Simulation summary

MnFe4 in Fmmm was studied in rMS-RPBEl, where its density of states N(E) averaged over approximately EF ± 0.2 eV equals 0.796 states/eV per atom, its spin polarization near the Fermi level equals 36.73 % and its largest single-site spin moment (m_max) equals 2.270 Bohr magnetons.